{"formula": "wurtzite-structure GaN with 50% of its cation sites occupied by Sc", "case": "(0001) epitaxial film, +3% biaxial strain, alloy modeled by one Ga24Sc24N48 SQS", "xc": "GGA-PBEsol", "remark": "not checked against measurements", "thickness coupling coefficient kt² [%]": 44.1}
{"formula": "wurtzite Al0.67Sc0.33N doped with Hf (6.25% of cation sites), charge-compensated by cation vacancies (2.08% of cation sites)", "case": "cell and ions relaxed to zero stress, single Al28Sc16Hf3N48 SQS cell", "xc": "HSE06", "remark": "the same calculation in r2SCAN+rVV10 missed its lab check", "thickness coupling coefficient kt² [%]": 23.8}
{"formula": "Ca-Hf co-doped wurtzite GaN with 12.5% Ca and 12.5% Hf on the cation sites", "case": "cell and ions relaxed to zero stress, single Ga36Ca6Hf6N48 SQS cell", "xc": "r²SCAN", "remark": "not checked against measurements", "thickness coupling coefficient kt² [%]": 5.5}
{"formula": "wurtzite-structure Al0.75Sc0.25N with 8.33% of its cation sites occupied by La", "case": "(0001) epitaxial film, +2% biaxial strain, alloy modeled by one Al32Sc12La4N48 SQS", "xc": "GGA-PBEsol", "remark": "the same calculation in r2SCAN+rVV10 missed its lab check", "thickness coupling coefficient kt² [%]": 25.0}
{"formula": "wurtzite Zn0.67Mg0.33O doped with Na on 4.17% of cation sites and charge-compensated by vacancies on 2.08% of the O sites", "case": "cell and ions relaxed to zero stress, single Zn30Mg16Na2O47 SQS cell", "xc": "GGA-PBEsol", "remark": "not checked against measurements", "thickness coupling coefficient kt² [%]": 13.9}
{"formula": "wurtzite-structure ZnO with 50% of its cation sites occupied by Be", "case": "cell and ions relaxed to zero stress, single Zn24Be24O48 SQS cell", "xc": "r²SCAN", "remark": "not checked against measurements; functionals disagree widely", "thickness coupling coefficient kt² [%]": 1.2}
{"formula": "wurtzite GaN with Mg on 16.7% of the cation sites and Nb on 8.33% of the cation sites", "case": "stress-free, one quasi-random Ga36Mg8Nb4N48 cell", "xc": "r2SCAN+rVV10", "remark": "not checked against measurements", "thickness coupling coefficient kt² [%]": 3.5}
{"formula": "Ca-Si co-doped wurtzite AlN with 16.7% Ca and 16.7% Si on the cation sites", "case": "(0001) epitaxial film, +2% biaxial strain, alloy modeled by one Al32Ca8Si8N48 SQS", "xc": "r²SCAN", "remark": "the same calculation in r2SCAN+rVV10 missed its lab check", "thickness coupling coefficient kt² [%]": 7.0}
{"formula": "Zn-Zr co-doped wurtzite Al0.75Sc0.25N with 4.17% Zn and 4.17% Zr on the cation sites", "case": "cell and ions relaxed to zero stress, single Al32Sc12Zr2Zn2N48 SQS cell", "xc": "GGA-PBEsol", "remark": "the same calculation in r2SCAN+rVV10 missed its lab check", "thickness coupling coefficient kt² [%]": 20.1}
{"formula": "wurtzite-structure AlN with 16.7% of its cation sites occupied by In", "case": "(0001) epitaxial film, -3% biaxial strain, alloy modeled by one Al40In8N48 SQS", "xc": "GGA-PBEsol", "remark": "the same calculation in r2SCAN+rVV10 missed its lab check", "thickness coupling coefficient kt² [%]": 2.4}
{"formula": "Sr-Sn co-doped wurtzite GaN with 4.17% Sr and 4.17% Sn on the cation sites", "case": "cell and ions relaxed to zero stress, single Ga44Sr2Sn2N48 SQS cell", "xc": "r²SCAN", "remark": "not checked against measurements", "thickness coupling coefficient kt² [%]": 1.7}
{"formula": "wurtzite GaN with Hf on 18.8% of the cation sites and compensating vacancies on 6.25% of the cation sites", "case": "stress-free, one quasi-random Ga36Hf9N48 cell", "xc": "r²SCAN", "remark": "not checked against measurements; functionals disagree widely", "thickness coupling coefficient kt² [%]": 2.8}